| crystal | system | method | remark | result |
|---|---|---|---|---|
| Ga in place of Al at the 180° domain wall on (21-30) in wurtzite AlN | an IDB* with a kink every 2½ cells, whose step moves those kinks, charge 0, one defect per 82 Å² of wall | r2SCAN on r2SCAN+rVV10 geometries | not checked against measurements | domain-wall step barrier through the defect, easier direction 1.034 eV; activation energy of the single wall step that crosses the defect, taken in the harder direction 1.035 eV; highest overall energy barrier for domain-wall motion past the defect in the easier direction 1.143 eV; Ea for domain-wall motion past the defect (overall, hard direction) 1.143 eV; Eb of the pristine domain wall (same wall area) 1.027 eV |
| substitutional Y_Hf defect at the (100) 180° domain wall of Pca2_1 HfO2 | tetragonal order parameter of equal sign on both sides, polar layers in registry, charge q = -1, defect at (0, 0, 0) referred to the nonpolar parent cell, 51 Å² of wall per defect, wall moves by O shifting within its tetrahedral cation cage | r2SCAN+rVV10 | not checked against measurements; the fixed cell favours places midway through a step; depends on the cell's width; uncorrected for its images' field, which can attract the wall | domain-wall step barrier through the defect, easier direction 0.054 eV; activation energy of the single wall step that crosses the defect, taken in the harder direction 0.055 eV; highest overall energy barrier for domain-wall motion past the defect in the easier direction 0.386 eV; Ea for domain-wall motion past the defect (overall, hard direction) 0.390 eV |
| La_Zr–V_O pair at the 180° domain wall lying in the (010) plane of the polar o-phase (Pca2₁) of ZrO2 | for a complex in the +1 charge state at (0, 0, 0) and (0.25, -0.25, 0.25) of the nonpolar parent cell, one per 54 Å² of wall, 3-fold oxygen site, tetragonal distortion inverted, polar layers in registry, Pbca-like wall advancing as O moves through the cation plane | r2SCAN+rVV10 | not checked against measurements; the defect's form is only metastable; uncorrected for its images' field, which can attract the wall | domain-wall step barrier through the defect, easier direction 0.647 eV; activation energy of the single wall step that crosses the defect, taken in the harder direction 0.823 eV; highest overall energy barrier for domain-wall motion past the defect in the easier direction 0.818 eV; Ea for domain-wall motion past the defect (overall, hard direction) 0.891 eV |
| vacant O site at the 180° domain wall lying in the (010) plane of the polar o-phase (Pca2₁) of Hf0.5Zr0.5O2 | Pbca-like wall with tetragonal mode reversed and polar layers in registry, layered cation order along c, q = +1, defect at (0.25, 0.25, 0.25) in the nonpolar parent cell, 4-fold coordinated O site, one defect per 53 Å² of wall, wall motion with O passing through the cation plane | PBEsol on r2SCAN+rVV10 geometries | not checked against measurements; uncorrected for its images' field, which can attract the wall | domain-wall step barrier through the defect, easier direction 0.900 eV; activation energy of the single wall step that crosses the defect, taken in the harder direction 0.924 eV; highest overall energy barrier for domain-wall motion past the defect in the easier direction 0.929 eV; Ea for domain-wall motion past the defect (overall, hard direction) 0.943 eV |
| Y in place of Hf paired with a vacancy of O at the 180° domain wall on (010) in polar orthorhombic (Pca21) Hf0.5Zr0.5O2 | with the tetragonal pattern reversed and the polar layers in register, which is locally Pbca, cations ordered in planes that alternate along c, charge +1, defect at (0, 0, 0) and (0.25, -0.25, 0.25) of the non-polar parent's cell, 3-fold O site, one defect per 53 Å² of wall, wall moving with oxygen crossing the cation plane | HSE06 on r2SCAN+rVV10 geometries | not checked against measurements; uncorrected for its images' field, which can attract the wall | domain-wall step barrier through the defect, easier direction 1.004 eV; activation energy of the single wall step that crosses the defect, taken in the harder direction 1.095 eV; highest overall energy barrier for domain-wall motion past the defect in the easier direction 1.071 eV; Ea for domain-wall motion past the defect (overall, hard direction) 1.095 eV |
| a vacancy of Ga at the 180° domain wall on (10-10) in wurtzite GaN | the zigzag inversion boundary IDB*, charge -3, one defect per 99 Å² of wall, wall moving held flat | HSE06 on r2SCAN+rVV10 geometries | not checked against measurements; uncorrected for its images' field, which can attract the wall | domain-wall step barrier through the defect, easier direction 2.053 eV; activation energy of the single wall step that crosses the defect, taken in the harder direction 3.022 eV; highest overall energy barrier for domain-wall motion past the defect in the easier direction 4.107 eV; Ea for domain-wall motion past the defect (overall, hard direction) 4.181 eV |
| substitutional Sr_Hf defect at the (010) 180° domain wall of Pca2_1 HfO2 | Pbca-like wall, tetragonal mode reversed, polar layers in registry, charge state -2, defect at (0, 0, 0) in the nonpolar parent cell, one defect per 53 Å² of wall, wall motion with O passing through the cation plane | PBEsol on r2SCAN+rVV10 geometries | not checked against measurements; uncorrected for its images' field, which can attract the wall | domain-wall step barrier through the defect, easier direction 0.807 eV; activation energy of the single wall step that crosses the defect, taken in the harder direction 0.896 eV; highest overall energy barrier for domain-wall motion past the defect in the easier direction 0.962 eV; Ea for domain-wall motion past the defect (overall, hard direction) 1.060 eV |
| silicon substituting for aluminum at the 180-degree domain wall on (10-10) in wurtzite AlN | IDB* (zigzag), biaxial (0001) strain of +2%, defect charge state +1, areal density on the wall 1/(93 Å²), wall motion with no bowing or kinks allowed | PBEsol on r2SCAN+rVV10 geometries | not checked against measurements; uncorrected for its images' field, which can attract the wall | domain-wall step barrier through the defect, easier direction 2.737 eV; activation energy of the single wall step that crosses the defect, taken in the harder direction 2.878 eV; highest overall energy barrier for domain-wall motion past the defect in the easier direction 2.803 eV; Ea for domain-wall motion past the defect (overall, hard direction) 2.878 eV |
| titanium substituting for aluminum at the 180-degree domain wall on (10-10) in wurtzite AlN | IDB* zigzag inversion boundary, net charge +1 on the defect, defect density on the wall 1 per 93 Å², wall moving as a whole flat front | LDA on r2SCAN+rVV10 geometries | not checked against measurements; uncorrected for its images' field, which can attract the wall | domain-wall step barrier through the defect, easier direction 2.692 eV; activation energy of the single wall step that crosses the defect, taken in the harder direction 2.719 eV; highest overall energy barrier for domain-wall motion past the defect in the easier direction 3.048 eV; Ea for domain-wall motion past the defect (overall, hard direction) 3.092 eV |
| substitutional W_Hf defect at the (010) 180° domain wall of Pca2_1 HfO2 | Pbca-like wall, tetragonal mode reversed, polar layers in registry, charge state +2, defect at (0, 0, 0) in the nonpolar parent cell, one defect per 106 Å² of wall, wall motion with O passing through the cation plane | r2SCAN on r2SCAN+rVV10 geometries | not checked against measurements; uncorrected for its images' field, which can attract the wall | domain-wall step barrier through the defect, easier direction 1.557 eV; activation energy of the single wall step that crosses the defect, taken in the harder direction 1.593 eV; highest overall energy barrier for domain-wall motion past the defect in the easier direction 1.852 eV; Ea for domain-wall motion past the defect (overall, hard direction) 1.853 eV |
| magnesium substituting for aluminum at the 180-degree domain wall on (10-10) in wurtzite AlN | IDB* (zigzag), biaxial (0001) strain of +2%, defect charge state -1, areal density on the wall 1/(93 Å²), wall motion with no bowing or kinks allowed | r2SCAN on r2SCAN+rVV10 geometries | not checked against measurements; uncorrected for its images' field, which can attract the wall | domain-wall step barrier through the defect, easier direction 2.422 eV; activation energy of the single wall step that crosses the defect, taken in the harder direction 2.628 eV; highest overall energy barrier for domain-wall motion past the defect in the easier direction 2.663 eV; Ea for domain-wall motion past the defect (overall, hard direction) 2.689 eV |
| gallium substituting for zinc at the 180-degree domain wall on (10-10) in wurtzite ZnO | IDB* zigzag inversion boundary, net charge +1 on the defect, defect density on the wall 1 per 101 Å², wall moving as a whole flat front | r2SCAN+rVV10 | not checked against measurements; uncorrected for its images' field, which can attract the wall | domain-wall step barrier through the defect, easier direction 1.416 eV; activation energy of the single wall step that crosses the defect, taken in the harder direction 1.556 eV; highest overall energy barrier for domain-wall motion past the defect in the easier direction 1.588 eV; Ea for domain-wall motion past the defect (overall, hard direction) 1.606 eV |